rev-vdW-DF2 run on conversion of surface-bound cyclo[CCHCHCHCH] to cyclo[CCCHCHCH] by O adatoms, with OH* as co-product, on Ru(10-11) (remark: this method missed its lab check) finished: activation barrier from reactants adsorbed at infinite separation = 1.53 eV
optB88-vdW//rev-vdW-DF2 run on reaction CHCHC(O)CCHC* + O* → CCHC(O)CCHC* + OH* on the Mo(110) surface (remark: the same calculation in rev-vdW-DF2 missed its lab check) finished: activation barrier from reactants adsorbed at infinite separation = 1.64 eV
optB88-vdW//rev-vdW-DF2 run on reaction Rh(Cp)* + H* → Rh* + CpH* on Rh(211) (remark: the same calculation in rev-vdW-DF2 missed its lab check; only an estimate, as no saddle converged) finished: activation barrier from reactants adsorbed at infinite separation = 0.88 eV
r²SCAN+rVV10//rev-vdW-DF2 run on the reaction CHCHCHCHCHO* + O* → CHCHCHCCHO* + OH* on Ir(111) (remark: the same calculation in rev-vdW-DF2 missed its lab check) finished: activation barrier from reactants adsorbed at infinite separation = 1.31 eV